Computed values

r2SCAN + Boltzmann transport gives D022 Al3Hf(112) with one adsorbed O atom per cell (116 Å² surface cell) (remark: this method missed its lab check on pure metals) a diffuseness 1 - p of electron scattering (share of drift momentum lost, 0 if specular) of 0.806, an added resistivity times thickness per surface of a thick film (averaged over current directions) of 21.37 μΩ cm nm, an added resistivity times thickness per surface of a thick film (current along [11-1]) of 25.01 μΩ cm nm, an added resistivity times thickness per surface of a thick film (current along [1-10]) of 17.71 μΩ cm nm, a diffuse-scattering cross-section per defect of 11.8 Å² and a rise in resistivity times thickness over the clean surface's, scaled to one defect per nm² of 3.12 μΩ cm nm.
r2SCAN + Boltzmann transport predicts that fcc Cu(100) roughened by 0.5 monolayer of its own atoms on random lattice sites (mean of 2 samples, 102 Å² surface cell) (remark: this method missed its lab check) has a diffuseness 1 - p of electron scattering (share of drift momentum lost, 0 if specular) of 0.510 and an added resistivity times thickness per surface of a thick film of 5.82 μΩ cm nm.
PBEsol + Boltzmann transport gives CsCl-type RuAl(110) with a thin melt-quenched Al2O3 cap (50×10¹⁸ atoms/m² layer, arithmetic mean of 2 samples, lateral supercell area 101 Å²) (remark: the same calculation in r2SCAN missed its lab check on pure metals; a learned potential made the layer) a diffuseness 1 - p of electron scattering (share of drift momentum lost, 0 if specular) of 0.665, an added resistivity times thickness per surface of a thick film (averaged over current directions) of 7.22 μΩ cm nm, an added resistivity times thickness per surface of a thick film (current along [001]) of 3.69 μΩ cm nm and an added resistivity times thickness per surface of a thick film (current along [1-10]) of 10.77 μΩ cm nm.
r2SCAN + Boltzmann transport gives fluorite CoSi2(110) with a flat, clean surface (simulation cell covering 120 Å² of surface) (remark: this method missed its lab check on pure metals; the bare face reconstructs in this cell) a diffuseness 1 - p of electron scattering (share of drift momentum lost, 0 if specular) of 0.299, an added resistivity times thickness per surface of a thick film (averaged over current directions) of 5.19 μΩ cm nm, an added resistivity times thickness per surface of a thick film (current along [1-10]) of 1.82 μΩ cm nm, an added resistivity times thickness per surface of a thick film (current along [001]) of 8.68 μΩ cm nm, a diffuseness 1 - p of electron scattering (share of drift momentum lost, 0 if specular) (before relaxation) of 0.231 and an added resistivity times thickness per surface of a thick film (if it were fully diffuse) of 17.34 μΩ cm nm.
PBEsol + Boltzmann transport predicts that Al-terminated C2/m CuAl(001) roughened by 0.5 monolayer of its own atoms on random lattice sites (mean of 2 samples, cut with its top layer 0.22 Å above the next (Al) layer, termination variant 1, 146 Å² surface cell, cell with β = 125°) (remark: the same calculation in r2SCAN missed its lab check on pure metals; the bare face reconstructs in this cell) has a diffuseness 1 - p of electron scattering (share of drift momentum lost, 0 if specular) of 0.863, an added resistivity times thickness per surface of a thick film (averaged over current directions) of 20.02 μΩ cm nm, an added resistivity times thickness per surface of a thick film (current along [010]) of 15.98 μΩ cm nm and an added resistivity times thickness per surface of a thick film (current along [100]) of 24.06 μΩ cm nm.
LAK + Boltzmann transport predicts that bcc Mo(100) with an ordered adlayer of one H atom per primitive surface cell (primitive surface unit cell) (remark: the same calculation in r2SCAN missed its lab check; the bare face reconstructs in a wider cell; the layer's order was imposed; the layer has no moiré or disorder to scatter from) has a diffuseness 1 - p of electron scattering (share of drift momentum lost, 0 if specular) of 0.835 and an added resistivity times thickness per surface of a thick film of 11.23 μΩ cm nm.
r2SCAN + Boltzmann transport predicts that bcc W(100) with one surface W vacancy per cell (simulation cell covering 161 Å² of surface) (remark: this method missed its lab check; the bare face reconstructs in this cell) has a diffuseness 1 - p of electron scattering (share of drift momentum lost, 0 if specular) of 0.642, an added resistivity times thickness per surface of a thick film of 12.49 μΩ cm nm, a diffuse-scattering cross-section per defect of 34.4 Å² and a rise in resistivity times thickness over the clean surface's, scaled to one defect per nm² of 6.70 μΩ cm nm.
PBEsol + spin-orbit coupling + Boltzmann transport gives IrAl(110) surface (CsCl prototype) with one aluminum adatom per simulation cell (simulation cell covering 101 Å² of surface) (remark: the same calculation in r2SCAN missed its lab check on pure metals; a wider cell would probably scatter more) a diffuseness 1 - p of electron scattering (share of drift momentum lost, 0 if specular) of 0.279, an added resistivity times thickness per surface of a thick film (averaged over current directions) of 12.12 μΩ cm nm, an added resistivity times thickness per surface of a thick film (current along [001]) of 7.95 μΩ cm nm, an added resistivity times thickness per surface of a thick film (current along [1-10]) of 16.17 μΩ cm nm, a diffuse-scattering cross-section per defect of 8.7 Å² and a rise in resistivity times thickness over the clean surface's, scaled to one defect per nm² of 3.76 μΩ cm nm.
r2SCAN + Boltzmann transport gives C49 ZrSi2(001) with a flat, clean surface (primitive surface unit cell) (remark: this method missed its lab check on pure metals) a diffuseness 1 - p of electron scattering (share of drift momentum lost, 0 if specular) of 0.298, an added resistivity times thickness per surface of a thick film (averaged over current directions) of 20.36 μΩ cm nm, an added resistivity times thickness per surface of a thick film (current along [100]) of 25.29 μΩ cm nm, an added resistivity times thickness per surface of a thick film (current along [010]) of 15.42 μΩ cm nm, a diffuseness 1 - p of electron scattering (share of drift momentum lost, 0 if specular) (before relaxation) of 0.286 and an added resistivity times thickness per surface of a thick film (if it were fully diffuse) of 68.40 μΩ cm nm.
r2SCAN + Boltzmann transport predicts that fcc Ir(100) with one adsorbed Ir atom per cell (118 Å² surface cell) (remark: this method missed its lab check) has a diffuseness 1 - p of electron scattering (share of drift momentum lost, 0 if specular) of 0.491, an added resistivity times thickness per surface of a thick film of 3.64 μΩ cm nm, a diffuse-scattering cross-section per defect of 26.6 Å² and a rise in resistivity times thickness over the clean surface's, scaled to one defect per nm² of 1.97 μΩ cm nm.
LAK + Boltzmann transport predicts that Si-terminated fluorite NiSi2(111) with an ordered adlayer of one O atom per primitive surface cell (cut with its top layer 0.78 Å above the next (Ni) layer, primitive surface cell) (remark: the same calculation in r2SCAN missed its lab check on pure metals; the layer's order was imposed; the layer has no moiré or disorder to scatter from) has a diffuseness 1 - p of electron scattering (share of drift momentum lost, 0 if specular) of 0.532 and an added resistivity times thickness per surface of a thick film of 16.68 μΩ cm nm.
LAK + Boltzmann transport gives L10 TiAl(111) roughened by a half-monolayer strip of its own atoms between two straight steps (about 14.8 Å between adjacent steps, 83 Å² simulation cell area) (remark: the same calculation in r2SCAN missed its lab check on pure metals; a lower electronic state was found but not used) a diffuseness 1 - p of electron scattering (share of drift momentum lost, 0 if specular) of 0.881, an added resistivity times thickness per surface of a thick film (averaged over current directions) of 16.06 μΩ cm nm, an added resistivity times thickness per surface of a thick film (current along [1-10], parallel to the steps) of 10.55 μΩ cm nm and an added resistivity times thickness per surface of a thick film (current along [11-2], across the steps) of 21.45 μΩ cm nm.
LAK + Boltzmann transport gives fcc Al(111) surface with one F adatom per surface cell (simulation cell covering 111 Å² of surface) (remark: the same calculation in r2SCAN missed its lab check) a diffuseness 1 - p of electron scattering (share of drift momentum lost, 0 if specular) of 0.498, an added resistivity times thickness per surface of a thick film of 4.81 μΩ cm nm, a diffuse-scattering cross-section per defect of 2.3 Å² and a rise in resistivity times thickness over the clean surface's, scaled to one defect per nm² of 0.22 μΩ cm nm.
LAK + Boltzmann transport predicts that hcp Ru(10-10) with one adsorbed Si atom per cell (cut with its top layer 0.78 Å above the next, 92 Å² surface cell) (remark: the same calculation in r2SCAN missed its lab check) has a diffuseness 1 - p of electron scattering (share of drift momentum lost, 0 if specular) of 0.685, an added resistivity times thickness per surface of a thick film (averaged over current directions) of 4.63 μΩ cm nm, an added resistivity times thickness per surface of a thick film (current along [1-210]) of 5.78 μΩ cm nm, an added resistivity times thickness per surface of a thick film (current along [0001]) of 3.47 μΩ cm nm, a diffuse-scattering cross-section per defect of 21.0 Å² and a rise in resistivity times thickness over the clean surface's, scaled to one defect per nm² of 1.42 μΩ cm nm.
LAK + Boltzmann transport predicts that fcc Cu(100) under a thin melt-quenched Ta layer (layer of 26 atoms per nm², mean of 2 samples, 102 Å² surface cell) (remark: the same calculation in r2SCAN missed its lab check; a learned potential made the layer; so thin a layer can crystallize, which makes the result depend on the cell) has a diffuseness 1 - p of electron scattering (share of drift momentum lost, 0 if specular) of 1.001 and an added resistivity times thickness per surface of a thick film of 11.42 μΩ cm nm.
LAK + Boltzmann transport predicts that Pmmn Cu3Al(100) with one adsorbed H atom per cell (92 Å² surface cell, with the a axis shorter than b) (remark: the same calculation in r2SCAN missed its lab check on pure metals) has a diffuseness 1 - p of electron scattering (share of drift momentum lost, 0 if specular) of 0.241, an added resistivity times thickness per surface of a thick film (averaged over current directions) of 4.26 μΩ cm nm, an added resistivity times thickness per surface of a thick film (current along [001]) of 3.87 μΩ cm nm, an added resistivity times thickness per surface of a thick film (current along [010]) of 4.65 μΩ cm nm, a diffuse-scattering cross-section per defect of 12.6 Å² and a rise in resistivity times thickness over the clean surface's, scaled to one defect per nm² of 2.23 μΩ cm nm.
LAK + Boltzmann transport predicts that fcc Al(111) under a graphene monolayer (simulation cell covering 111 Å² of surface) (remark: the same calculation in r2SCAN missed its lab check) has a diffuseness 1 - p of electron scattering (share of drift momentum lost, 0 if specular) of 0.478 and an added resistivity times thickness per surface of a thick film of 4.62 μΩ cm nm.
r2SCAN + Boltzmann transport gives CsCl-type IrAl(110) with a thin melt-quenched TiN cap (43×10¹⁸ atoms/m² layer, arithmetic mean of 2 samples, lateral supercell area 101 Å²) (remark: this method missed its lab check on pure metals; a learned potential made the layer; so thin a layer can crystallize, which makes the result depend on the cell; a wider cell would probably scatter more) a diffuseness 1 - p of electron scattering (share of drift momentum lost, 0 if specular) of 0.403, an added resistivity times thickness per surface of a thick film (averaged over current directions) of 17.51 μΩ cm nm, an added resistivity times thickness per surface of a thick film (current along [001]) of 7.80 μΩ cm nm and an added resistivity times thickness per surface of a thick film (current along [1-10]) of 26.91 μΩ cm nm.
LAK + Boltzmann transport gives D513 Ni2Al3(11-20) roughened by a half-monolayer strip of its own atoms between two straight steps (steps about 13.9 Å apart, 135 Å² surface cell) (remark: the same calculation in r2SCAN missed its lab check on pure metals) a diffuseness 1 - p of electron scattering (share of drift momentum lost, 0 if specular) of 0.345, an added resistivity times thickness per surface of a thick film (averaged over current directions) of 10.89 μΩ cm nm, an added resistivity times thickness per surface of a thick film (current along [0001], parallel to the steps) of 6.73 μΩ cm nm and an added resistivity times thickness per surface of a thick film (current along [1-100], across the steps) of 15.00 μΩ cm nm.
PBEsol + spin-orbit coupling + Boltzmann transport gives face-centred cubic iridium (100) with a thin melt-quenched TaN cap layer (44×10¹⁸ atoms/m² layer, arithmetic mean of 2 samples, lateral supercell area 118 Å²) (remark: the same calculation in r2SCAN missed its lab check; a learned potential made the layer) a diffuseness 1 - p of electron scattering (share of drift momentum lost, 0 if specular) of 0.762 and an added resistivity times thickness per surface of a thick film of 5.85 μΩ cm nm.
LAK + Boltzmann transport predicts that fluorite AuAl2(110) with a flat, clean surface (simulation cell covering 153 Å² of surface) (remark: the same calculation in r2SCAN missed its lab check on pure metals; the bare face reconstructs in this cell) has a diffuseness 1 - p of electron scattering (share of drift momentum lost, 0 if specular) of 0.281, an added resistivity times thickness per surface of a thick film (averaged over current directions) of 5.00 μΩ cm nm, an added resistivity times thickness per surface of a thick film (current along [1-10]) of 3.48 μΩ cm nm, an added resistivity times thickness per surface of a thick film (current along [001]) of 6.52 μΩ cm nm, a diffuseness 1 - p of electron scattering (share of drift momentum lost, 0 if specular) (before relaxation) of 0.215 and an added resistivity times thickness per surface of a thick film (if it were fully diffuse) of 17.77 μΩ cm nm.
PBEsol + Boltzmann transport gives Si-terminated IrSi(100) surface, MnP structure type, atomically flat and clean (termination with the outermost layer 1.00 Å above the (Ir) layer beneath it, primitive surface unit cell) (remark: the same calculation in r2SCAN missed its lab check on pure metals) a diffuseness 1 - p of electron scattering (share of drift momentum lost, 0 if specular) of 0.196, an added resistivity times thickness per surface of a thick film (averaged over current directions) of 4.23 μΩ cm nm, an added resistivity times thickness per surface of a thick film (current along [010]) of 0.22 μΩ cm nm, an added resistivity times thickness per surface of a thick film (current along [001]) of 8.29 μΩ cm nm, a diffuseness 1 - p of electron scattering (share of drift momentum lost, 0 if specular) (before relaxation) of 0.060 and an added resistivity times thickness per surface of a thick film (if it were fully diffuse) of 21.52 μΩ cm nm.
PBEsol + Boltzmann transport predicts that O/Al3Zr(111) (L1_2, 1 adatom/cell) (simulation cell covering 116 Å² of surface) (remark: the same calculation in r2SCAN missed its lab check on pure metals; a wider cell would probably scatter more) has a diffuseness 1 - p of electron scattering (share of drift momentum lost, 0 if specular) of 0.552, an added resistivity times thickness per surface of a thick film of 9.52 μΩ cm nm, a diffuse-scattering cross-section per defect of 4.5 Å² and a rise in resistivity times thickness over the clean surface's, scaled to one defect per nm² of 0.77 μΩ cm nm.
LAK + Boltzmann transport predicts that annealed C adlayer on CsCl-type NiAl(110), randomly deposited, areal density 7.5 atoms/nm² (average of 2 samples, 93 Å² surface supercell) (remark: the same calculation in r2SCAN missed its lab check on pure metals) has a diffuseness 1 - p of electron scattering (share of drift momentum lost, 0 if specular) of 1.054, an added resistivity times thickness per surface of a thick film (averaged over current directions) of 14.67 μΩ cm nm, an added resistivity times thickness per surface of a thick film (current along [001]) of 9.92 μΩ cm nm and an added resistivity times thickness per surface of a thick film (current along [1-10]) of 19.43 μΩ cm nm.
r2SCAN + Boltzmann transport predicts that NiSi(010) surface (MnP prototype) with one fluorine adatom per simulation cell (simulation cell covering 114 Å² of surface) (remark: this method missed its lab check on pure metals) has a diffuseness 1 - p of electron scattering (share of drift momentum lost, 0 if specular) of 0.566, an added resistivity times thickness per surface of a thick film (averaged over current directions) of 12.28 μΩ cm nm, an added resistivity times thickness per surface of a thick film (current along [100]) of 8.94 μΩ cm nm, an added resistivity times thickness per surface of a thick film (current along [001]) of 15.61 μΩ cm nm, a diffuse-scattering cross-section per defect of 19.8 Å² and a rise in resistivity times thickness over the clean surface's, scaled to one defect per nm² of 4.28 μΩ cm nm.
PBEsol + Boltzmann transport predicts that clean Al-terminated Al3Ir(0001) surface (P63/mmc) (cut with its top layer 1.32 Å above the next (Al/Ir) layer, primitive surface cell) (remark: the same calculation in r2SCAN missed its lab check on pure metals) has a diffuseness 1 - p of electron scattering (share of drift momentum lost, 0 if specular) of 0.003, an added resistivity times thickness per surface of a thick film of 0.20 μΩ cm nm, a diffuseness 1 - p of electron scattering (share of drift momentum lost, 0 if specular) (before relaxation) of 0.005 and an added resistivity times thickness per surface of a thick film (if it were fully diffuse) of 68.47 μΩ cm nm.
LAK + Boltzmann transport gives Al-terminated θ-CuAl2(100) with one adsorbed Cl atom per cell (cut with its top layer 1.09 Å above the next (Al) layer, 115 Å² surface cell) (remark: the same calculation in r2SCAN missed its lab check on pure metals; the bare face reconstructs in this cell; includes a change of the whole surface's reconstruction) a diffuseness 1 - p of electron scattering (share of drift momentum lost, 0 if specular) of 0.489, an added resistivity times thickness per surface of a thick film (averaged over current directions) of 7.28 μΩ cm nm, an added resistivity times thickness per surface of a thick film (current along [001]) of 6.08 μΩ cm nm, an added resistivity times thickness per surface of a thick film (current along [010]) of 8.47 μΩ cm nm, a diffuse-scattering cross-section per defect of 0.9 Å² and a rise in resistivity times thickness over the clean surface's, scaled to one defect per nm² of 0.13 μΩ cm nm.
LAK + Boltzmann transport gives Al-terminated RuAl(111) surface, CsCl structure type, atomically flat and clean (primitive surface unit cell) (remark: the same calculation in r2SCAN missed its lab check on pure metals) a diffuseness 1 - p of electron scattering (share of drift momentum lost, 0 if specular) of 0.637, an added resistivity times thickness per surface of a thick film of 7.49 μΩ cm nm, a diffuseness 1 - p of electron scattering (share of drift momentum lost, 0 if specular) (before relaxation) of 0.620 and an added resistivity times thickness per surface of a thick film (if it were fully diffuse) of 11.76 μΩ cm nm.
r2SCAN + Boltzmann transport gives Pnma Rh2Si(010) with 12.4 O atoms per nm², deposited at random and annealed (mean of 2 samples, 80 Å² surface cell) (remark: this method missed its lab check on pure metals; a wider cell would probably scatter more; some of the deposited atoms didn't stay) a diffuseness 1 - p of electron scattering (share of drift momentum lost, 0 if specular) of 0.697, an added resistivity times thickness per surface of a thick film (averaged over current directions) of 16.39 μΩ cm nm, an added resistivity times thickness per surface of a thick film (current along [100]) of 21.58 μΩ cm nm and an added resistivity times thickness per surface of a thick film (current along [001]) of 11.19 μΩ cm nm.
r2SCAN + Boltzmann transport predicts that fcc Rh(111) surface with one Ru adatom per surface cell (simulation cell covering 100 Å² of surface) (remark: this method missed its lab check) has a diffuseness 1 - p of electron scattering (share of drift momentum lost, 0 if specular) of 0.844, an added resistivity times thickness per surface of a thick film of 4.38 μΩ cm nm, a diffuse-scattering cross-section per defect of 21.1 Å² and a rise in resistivity times thickness over the clean surface's, scaled to one defect per nm² of 1.09 μΩ cm nm.
PBEsol + Boltzmann transport gives thin melt-and-quench MoO2 overlayer on the (111) surface of bcc Mo (43×10¹⁸ atoms/m² layer, arithmetic mean of 2 samples, lateral supercell area 155 Å²) (remark: the same calculation in r2SCAN missed its lab check; a learned potential made the layer) a diffuseness 1 - p of electron scattering (share of drift momentum lost, 0 if specular) of 0.748 and an added resistivity times thickness per surface of a thick film of 8.41 μΩ cm nm.
PBEsol + Boltzmann transport gives D022 Al3Ti(112) with one adsorbed O atom per cell (simulation cell covering 110 Å² of surface) (remark: the same calculation in r2SCAN missed its lab check on pure metals) a diffuseness 1 - p of electron scattering (share of drift momentum lost, 0 if specular) of 0.818, an added resistivity times thickness per surface of a thick film (averaged over current directions) of 20.63 μΩ cm nm, an added resistivity times thickness per surface of a thick film (current along [11-1]) of 23.45 μΩ cm nm, an added resistivity times thickness per surface of a thick film (current along [1-10]) of 17.82 μΩ cm nm, a diffuse-scattering cross-section per defect of 11.4 Å² and a rise in resistivity times thickness over the clean surface's, scaled to one defect per nm² of 2.89 μΩ cm nm.